Simulation summary

Within DFT-HSE06, half-Heusler HfRuSb is found to have a computed band gap of 0.0 eV.
Within r2SCAN+SOC, Au2In (Cmc21) is found to have a computed band gap of 0.0 eV.